DFT results

La3Pt2Si4 (C2/m)
functional: r2SCAN
elastic stiffness constant C11: 161 GPa
elastic stiffness constant C12: 74.0 GPa
elastic stiffness constant C13: 66.5 GPa
elastic stiffness constant C22: 176 GPa
elastic stiffness constant C23: 78.0 GPa
elastic stiffness constant C33: 170 GPa

C6H6CdN10O2S (P-1, No. 2)
functional: r2SCAN+rVV10
formation energy: 0.02 eV atom⁻¹

La2RhAgBi4 (P-4m2, No. 115)
functional: r2SCAN+rVV10
plasma frequency: 3.60 eV
root-mean-square Fermi velocity: 4.87 ×10⁵ m/s
ρ·λ: 20.3 ×10⁻¹⁶ Ω m²
ω_p,min: 2.14 eV
largest intraband plasma frequency: 4.14 eV
electrical resistivity times electron mean free path (ρ·λ) for transport along the best axis: 15.5 ×10⁻¹⁶ Ω m²

TlPb2YCl8 (P2/m, No. 10)
functional: r2SCAN+rVV10
yttrium 4d occupation number per atom: 1.6
chlorine 3p occupation number per atom: 5.5
centroid of the occupied Cl 3p PDOS (E_VBM = 0): -2.12 eV

CsKO (R3m, No. 160)
functional: r2SCAN+rVV10
energy above the convex hull: 46 meV atom⁻¹
cohesive energy per atom: 2.67 eV atom⁻¹
ρ_calc: 3.87 g/cc

Tl2Ag(CO3)2 (C2/m)
functional: HSE06
magnitude of the largest Ag magnetic moment within atomic spheres: 0.44 μB

Cu2In2TeS3 (C2)
functional: r2SCAN
elastic stiffness constant C11: 99.4 GPa
elastic stiffness constant C12: 55.3 GPa
elastic stiffness constant C13: 41.6 GPa
elastic stiffness constant C22: 87.4 GPa
elastic stiffness constant C23: 55.9 GPa
elastic stiffness constant C33: 99.4 GPa

Hf5MnCo4 (P4/mmm, No. 123)
functional: r2SCAN
zz component of the Mn electric-field-gradient tensor in its principal axis system: 1.73 ×10²¹ V/m²
(V_xx − V_yy)/V_zz at the Mn site: 0.00
Mn quadrupolar coupling magnitude: 13.8 MHz
highest Mn NQR frequency: 4.15 MHz

LaMgPd4Sb2 (R-3m, No. 166)
functional: r2SCAN
absorptive part of the interband relative permittivity at 0.5 eV: 34
absorptive part of the interband relative permittivity at 0.75 eV: 34
absorptive part of the interband relative permittivity at 1 eV: 20
absorptive part of the interband relative permittivity at 1.25 eV: 28
absorptive part of the interband relative permittivity at 1.5 eV: 22
absorptive part of the interband relative permittivity at 2 eV: 11

KH4Cl5 (I4_1/a, No. 88)
functional: r2SCAN
electron DOS effective mass: 0.51 m0
electron effective density of states (Nc) at 300 K: 9e+18 cm⁻³
splitting between the lowest and second-lowest conduction bands: 1.12 eV
hole effective mass m_h*: 6.2 m0
m_dh*: 11 m0
hole effective density of states (Nv) at 300 K: 8.8e+20 cm⁻³

Ag4Al (P2_13, No. 198)
functional: r2SCAN
absorptive part of the interband relative permittivity at 0.5 eV: 136
absorptive part of the interband relative permittivity at 0.75 eV: 66
absorptive part of the interband relative permittivity at 1 eV: 70
absorptive part of the interband relative permittivity at 1.25 eV: 40
absorptive part of the interband relative permittivity at 1.5 eV: 33
absorptive part of the interband relative permittivity at 2 eV: 22

CaZnOS (Pnma, No. 62)
functional: r2SCAN
zinc 3d occupation number per atom: 9.9
centroid of the occupied Zn 3d PDOS (E_VBM = 0): -5.33 eV
oxygen 2p occupation number per atom: 5.4
centroid of the occupied O 2p PDOS (E_VBM = 0): -2.30 eV
sulfur 3p occupation number per atom: 5.4
centroid of the occupied S 3p PDOS (E_VBM = 0): -1.84 eV